| Crystal | Space group | System | Theory | Remark | Result |
|---|---|---|---|---|---|
| As2Nb | C2/m, no. 12 | Fe_As center (8-fold site), 1-in-24 replacement | TM | doubtful: it includes the strain energy of another functional's geometry | substitution energy 2.91 eV |
| Hg3Zn2SeTe4 | Imm2 | (010) surface, 8.9 Å film | HSE | - | mean distance to the nearest neighbour 2.647 Å; distance between the film's outermost nuclei 7.559 Å; shortest distance between two atoms 2.503 Å |